Computed values

We ran PBE0-D3(BJ) on the gas-phase reaction CoBr → Co + Br and found that its length of the Co-Br bond to the dissociating ligand before dissociation is 2.208 Å, its total Wiberg-Mayer bond order to the dissociating ligand is 0.80, its relaxed force constant of the cleaved bond, before cleavage is 196 N/m, its QTAIM charge of the leaving ligand in the reactant is -0.53 e and its bond snapping energy (electronic, unrelaxed fragments) is 316 kJ/mol.